First-principles data

[r2SCAN+rVV10] uncovered (111) face of CoSi₂ with a terminal silicon–cobalt–silicon trilayer, Cl atom (bonded to Si and Co of the surface) of reacted WOCl4 (split into Cl2OW (on Co and Si), Cl (on Si) and Cl (on Co and Si)), coverage 0.91 per nm² (remark: other products may be lower): length of the Cl-Si bond to the substrate = 2.20 Å, length of the Cl-Co bond to the substrate = 2.36 Å, height along the surface normal, measured from the adsorbate-free slab's topmost heavy atom = 1.7 Å
[r2SCAN-D4/SMD//B3LYP-D4] Hf–N bond cleavage in HfF₃-NH₂ (a cluster model of the oxidized hafnium nitride surface) by F⁻ in aqueous solution, 3 further explicit waters, etchant at 1 mol/L, a path on which the metal first binds the new group (remark: this method missed its lab check; the change with temperature is unreliable; the metal has fewer neighbors than in many solids, so may react far more easily than its film; the metal may hold too few waters; ωB97M-V's barriers on metals are below measured ones): base-10 logarithm of the per-bond Eyring rate in s⁻¹ at 80 °C and an etchant concentration of 1 mol L⁻¹ = 5.5
[DFT-PBEsol] polar o-Hf₀.₅Zr₀.₅O₂ co-doped on the cation sublattice with La (6.25%) and Ta (6.25%), (001) film at -2% biaxial strain, one quasi-random Hf14Zr14La2Ta2O64 cell, uniform polarization reversal through the tetragonal structure (remark: not checked against measurements): transition-state energy for polarization switching, relative to the initial polar state = 37.3 meV per formula unit, energy difference between the reversed and initial states at fixed dopant positions = -7.7 meV per formula unit, P_s = ΔP/2 along the c axis = 56.8 μC/cm²
[LAK on r2SCAN geometries] amorphous In-Ga-Zn oxide (In:Ga:Zn = 2:1:2), In atom (neighbours O at 2.06, 2.11, 2.19, 2.26, 2.29 and 2.49 Å; nearest metal Ga at 2.86 Å; 5.68 Å from the defect) at an O vacancy holding one H (charge 0; as H on metal; the missing O was bonded to 2 In and 1 Zn; nearest metals Zn at 1.8 Å, In at 2.2 Å, In at 2.3 Å, Zn at 2.9 Å and Ga at 3.5 Å) (remark: a learned potential made the glass; it may ionize in a larger cell; this form is never the stable one in HSE06): local s spin magnetization inside the PAW sphere = 0.006 electrons, l = 1 projected spin population in the atom's PAW augmentation sphere = 0.005 electrons, d-projected spin population within the atomic PAW sphere = 0.002 electrons
[r2SCAN ΔSCF on r2SCAN+rVV10 geometries] (111) face of silicon whose topmost atoms each carry a single hydrogen atom, Cl atom (bonded to Si of the surface) of reacted SOCl2 (split into ClOS (on Si) and Cl (on Si)), coverage 0.87 per nm² (remark: its lab check passed, but had no case like this; other products may be lower): Cl 2p3/2 binding energy (referenced to the vacuum level of the adsorbate-free surface, calibrated to one measured line) = 204.03 eV
[RPBE//r2SCAN+rVV10] bare α-MoO3(010), ligand transfer O* + GeF4 → O-GeF3* + F*, which hands F to a top Mo atom (originally bonded to 6 O), 1.29 nm² cell (remark: not checked against measurements; the slab may be too thin): forward activation barrier starting from the adsorbed reactant = 1.11 eV, E_TS relative to the separated reactants = 1.47 eV, activation barrier in the reverse direction = 0.11 eV, overall activation energy, taken as the largest climb from any state to a later one = 1.47 eV
[DFT-r2SCAN] Nb impurity at the (101̄3) symmetric tilt boundary with [12̄10] tilt axis in hexagonal close-packed Ru, substituting for Ru 2.3 Å from the boundary plane, one solute atom per 0.67 nm² (remark: this method missed its lab check): E_seg relative to a substitutional site in bulk Ru (negative if bound) = -0.15 eV
[rev-vdW-DF2] hydroxylated (101) face of α-cristobalite SiO₂ with 4.9 OH nm⁻² present as single silanols, band of the O-H stretch of hydrogen-bonded OH bonded to Si (one mode per cell) at the reacting site before the step B-O-H* + Hf(NMe2)4 → B-O-Hf(NMe2)3* + HNMe2 (earlier: BCl3 binds at O-H and loses Cl as HCl, then H2O replaces the grafted group's Cl with OH, releasing HCl (twice)), 1.6 nm² cell: d_avg of the bonds involved in the stretching mode = 0.981 Å
[G0W0@ωB97X-D3(BJ)//ωB97X-D3(BJ)] gaseous PH2Et, name: ethylphosphine: binding energy of the occupied level numbered 1 from the HOMO, degenerate sets counted once = 9.6 eV, binding energy of the occupied level numbered 2 from the HOMO, degenerate sets counted once = 12.0 eV, binding energy of the occupied level numbered 3 from the HOMO, degenerate sets counted once = 12.7 eV, binding energy of the occupied level numbered 4 from the HOMO, degenerate sets counted once = 13.5 eV, binding energy of the occupied level numbered 5 from the HOMO, degenerate sets counted once = 13.7 eV, binding energy of the occupied level numbered 6 from the HOMO, degenerate sets counted once = 14.8 eV
[DFT-PBEsol] hydroxylated monoclinic HfO₂(1̄11) slab carrying 2.3 bridging and 2.3 terminal OH groups per square nanometer, band of the symmetric C-H stretch of CH2 bonded to Al and C (one mode per cell) at the reacting site after the step O-H* + AlEt3 → O-AlEt2* + C2H6, 1.3 nm² cell (remark: not checked against measurements; the product may have lower forms; rough, from few k-points): in-plane infrared intensity I_x + I_y per cell = 24 km/mol
[DFT-HSE06] an O vacancy with added 2 H near the interface of amorphous HfO2 on amorphous SiO2 (model 2), 1.0 Å into the amorphous HfO2 from interface 1 (remark: one site in one model; a metastable level; the passivant doesn't stay bonded at the defect; a nearby site is lower; a lower state of another sort isn't counted; this method missed its lab check): thermodynamic charge-state transition energy (+4/+3) measured from the valence band top of amorphous HfO₂ = 4.12 eV
[r2SCAN+rVV10] Ge(001)-2x1:Cl, reaction Ge2H6(g) + Cl* → GeH3* + GeH3Cl(g) (exchange with a surface group; the two bonds swap partners) at a surface Sn atom next to Ge, 2.56 nm² cell (remark: other bonds change too): ZPE(TS) − ZPE(adsorbed state) = -0.09 eV, ZPE correction to the apparent activation barrier, measured from the separated reactants = -0.05 eV, ΔZPE of reaction (separated reactants → separated products) = 0.02 eV
[DFT-PBEsol] Ti₇₂N₁₈O₁₀ (amorphous), melt-quenched (remark: a learned potential made the glass): minimum O–O pair distance r_min = 2.39 Å, smallest distance between oxygen and nitrogen atoms = 2.46 Å, smallest distance between oxygen and titanium atoms = 1.88 Å, minimum N–N pair distance r_min = 2.65 Å, smallest distance between nitrogen and titanium atoms = 1.90 Å, minimum Ti–Ti pair distance r_min = 2.37 Å
[TASK] vacant oxygen site near the boundary between (112̄0)-oriented ZnO and its amorphous Al₂O₃ overlayer, 0.8 Å into the amorphous Al2O3 from interface 2, at a site bonded to 2 Al + 1 Zn (remark: one site in one model; one charge is only metastable; includes a wider rearrangement of the stack; not converged with the cell's size; a lower structure may be missing; the same calculation in HSE06 missed its lab check): Fermi level position above the ZnO VBM where the stable charge state changes between +2 and +1 = 2.48 eV
[LAK on r2SCAN geometries] amorphous In-Ga-Zn oxide (In:Ga:Zn = 2:1:1), Zn atom (bonded to 5 O; 2.20 Å from the defect) at an O vacancy (charge 0; the missing O was bonded to 2 In, 1 Ga and 1 Zn; nearest metals Ga at 2.2 Å, Zn at 2.2 Å, In at 2.3 Å, In at 2.6 Å and In at 3.0 Å) (remark: such values missed their lab check; a learned potential made the glass; includes a lasting rearrangement of the glass): nuclear quadrupole coupling constant C_Q of ⁶⁷Zn = 26.6 MHz
[r2SCAN molecular dynamics] clean Al(111) + 14.5 Cl/nm², recoil ejection of Cl from the surface, kick along the outward normal to the Cl atom, which has 1 Cl-Al bond to the surface and is outermost, 0.83 nm² cell at 0 K, one trajectory after a recoil of 4.307 eV, the departing fragment being the kicked atoms with any ligands that hung on them, less any that have broken away: vertical rise of the escaping fragment at 254.03 fs = 3.55 Å, vertical rise of the escaping fragment at 347.09 fs = 4.00 Å
[LDA on r2SCAN+rVV10 geometries] free-standing ZrO₂ slab (parent phase: polar orthorhombic Pca21, orientation: (001), cation layers: 6), polar axis c, with 1 HCl taken up on each face per 27 Å² cell, faces named by its polarization as cut (remark: not checked against measurements; the film left that phase as it relaxed, and what it became depends on the search; rough, as the bare film leaves this phase): adsorption energy per HCl relative to the bare film (negative if favorable) = -2.384 eV
[DFT-r2SCAN] rhodium metal (Rh) [Fm3̄m, #225], in compression along [110], other stresses relaxed (remark: past the first instability in r2SCAN): strain perpendicular to both the compression axis and [001] at 19% axial shortening = 2.2 %, strain perpendicular to both the compression axis and [001] at 20% axial shortening = 2.7 %, strain perpendicular to both the compression axis and [001] at 22% axial shortening = 3.6 %
[PBEsol at r2SCAN's lattice] bixbyite yttria, Al_Y–N_O complex, charge 0, C1 symmetry, local vibrational mode: the highest of 2 (remark: its lab check passed, but had no case like this; may lie within the host's longitudinal optical band): wave number within the harmonic approximation = 616 cm⁻¹
[DFT-r2SCAN] substitutional Cl on the O site in amorphous In-Zn-O (In:Zn = 2:1) (remark: a learned potential made the glass; not checked against measurements; only 4 of 8 sites gave a value; a lower hop is often missed; one hop doesn't show how mobile it is; the sites that gave a value needn't be typical): σ(E_a) over sites, lowest single hop of Cl, q = +1 = 0.93 eV
[HSE06 on r2SCAN geometries] a-GaZnO (Ga:Zn = 1:5), Zn atom (bonded to 4 O; 3.53 Å from the defect) at an O vacancy holding one H (charge -1; as H on metal; the missing O was bonded to 4 Zn; nearest metals Zn at 1.9 Å, Zn at 2.0 Å, Zn at 2.1 Å, Zn at 2.2 Å and Zn at 3.4 Å) (remark: such values missed their lab check; a learned potential made the glass; it may ionize in a larger cell; metals trap two of the electrons, and in HSE06 such forms are almost never as stable as charge +1): nuclear quadrupole coupling constant C_Q of ⁶⁷Zn = 10.2 MHz
[r2SCAN ΔSCF on r2SCAN+rVV10 geometries] bare W(110), C atom (bonded to 2 H, N and C, and to W of the surface) of intact adsorbed Hf(NEtMe)4, coverage 0.67 per nm² (remark: its lab check passed, but had no case like this): E_B(C 1s) (E_F = 0, calibrated to one experimental line) = 285.59 eV
[HSE06 + a hydrogenic model with r2SCAN's band mass] zinc blende ZnSe [F4̄3m, #216], Kᵢ defect (remark: a lower state may be missing; the host's gap may be too narrow; this method missed its lab check): trap level E_t − E_v (1+/0) = 2.40 eV, trap depth E_c − E_t (1+/0) = 0.02 eV
[DFT-HSE06] extra O atom at an interstitial site near the amorphous HfO₂/amorphous InGaZn₄O₇ interface, 0.1 Å into the amorphous InGaZn4O7 from interface 2, bonded to 2 O at charge +2, bonded to 1 Ga + 1 Hf + 1 Zn at charge -2 (remark: one site in one model): net spin polarization N↑ − N↓ in charge state -2 = 0.00 μ_B, nearest-neighbor distance of the O atom, to Ga, charge state -2 = 1.858 Å, IAO charge of the O atom, charge state -2 = -0.99 e
[RPBE//rev-vdW-DF2] elementary step H₂O₂* → OOH* + H* on O-covered Mo(110) with 10.7 preadsorbed O atoms per nm², 1.12 nm² cell (remark: the layer has a lower arrangement that the search missed; only an estimate, as no saddle converged; the clean surface's value is doubtful): transition-state energy relative to that on the clean surface, both referenced to the gas phase = 1.19 eV
[r2SCAN ΔSCF on r2SCAN+rVV10 geometries] clean Ir(111) surface, O atom (in C2CoNO3; bonded to C; O-C 1.14 Å) of reacted Co(CO)3(NO) (split into C2CoNO3 (on Ir) and CO (on Ir)), coverage 0.98 per nm² (remark: its lab check passed, but had no case like this; other products may be lower; a charge-transfer final state, so the main line may lie higher): E_B(O 1s) (E_F = 0, calibrated to one experimental line) = 532.17 eV
[r2SCAN+rVV10] a free-standing (101) film of 8 cation layers cut from polar orthorhombic (Pca21) Hf0.5Zr0.5O2, polar axis c, Hf and Zr in alternate planes, with 2 H2O taken up on each face and 1 × (H⁺ taken off on the positive face and H⁺ added on the negative face) per 37 Å² cell (remark: not checked against measurements; the bare film is only metastable): H₂O uptake energy per cell with respect to the clean slab (negative values favor uptake) = -8.527 eV
[DFT-r2SCAN] an extra F atom in amorphous Al60Ti40, mean over cells, without zero-point energy (remark: not checked against measurements; a learned potential made the glass): absorption energy per atom at the most stable site relative to F₂ gas = -3.76 eV
[DFT-r2SCAN] a-GaZnO (Ga:Zn = 1:1), O atom (bonded to 2 Ga and 2 Zn; 2.48 Å from the defect) at an O vacancy (charge 0; the missing O was bonded to 2 Ga and 1 Zn; nearest metals Ga at 1.2 Å, Ga at 1.7 Å, Zn at 2.7 Å, Ga at 3.1 Å and Zn at 3.3 Å) (remark: not checked against measurements; a learned potential made the glass; with the core hole its sign may differ): ΔE_B(O 1s, initial state) with respect to the pristine-film O average = 0.50 eV, O 1s binding energy shift without final-state effects, relative to the same atom in the absence of the defect = 0.16 eV
[HSE06 on r2SCAN+rVV10 geometries] polar orthorhombic (Pca21) HfO₂ with Ce on 12.5% of the cation sites, (001) film at 0% biaxial strain, one quasi-random Hf28Ce4O64 cell, lowest unconstrained path found for polarization reversal in 32 formula units (remark: not checked against measurements): transition-state energy for polarization switching, relative to the initial polar state = 45.2 meV per formula unit
[DD-PBE0 on HSE06 geometries] rock salt magnesia, Ti_Mg–V_O complex, charge -1, spin 3/2, about C4v symmetry, nucleus: Mg with 5 O at 2.11 to 2.15 Å, 2.81 Å from the atom with the most spin, mean of 4 alike: e²qQ/h for ²⁵Mg = -3.73 MHz, ∫(ρ↑ − ρ↓) dV over the atom's Voronoi cell = 0.102 electrons
[DFT-r2SCAN] amorphous In-Ga-Zn oxide (In:Ga:Zn = 1:1:2), In atom (bonded to 5 O; 3.07 Å from the defect) at interstitial H (charge -1; as a hydroxyl; nearest metals Ga at 2.3 Å, Zn at 2.4 Å, In at 3.0 Å, Ga at 3.1 Å and In at 3.1 Å) (remark: such values missed their lab check, which had only other elements; a learned potential made the glass; it may ionize in a larger cell; metals trap two of the electrons, and in HSE06 such forms are almost never as stable as charge +1): QCC C_Q for In-115 = -221 MHz, electric field gradient asymmetry parameter = 0.81